DFT results

compound & space group & method & remark & result \\
\hline
hexagonal NaZn4Al & #187 & phonons alone in PBEsol, at 300 K & - & electron λ_mfp(300 K) 7.9 nm \\
allabogdanite (Fe2P) & Pnma & DFT (r2SCAN) & - & r.m.s. velocity on the Fermi surface 2.11 10⁵ m/s; ω_p²(majority spin) − ω_p²(minority spin) 0.9 eV² \\
triclinic NaSbBr2F2 & #2 & DD-r2SCANH with spin-orbit coupling & - & Eg^dir − Eg (DD-r2SCANH) 0.14 eV \\
triclinic Tl3TmU5O18 & #2 & DFT (r2SCAN) & 4f moments left out & net spin moment 0.00 μB/atom \\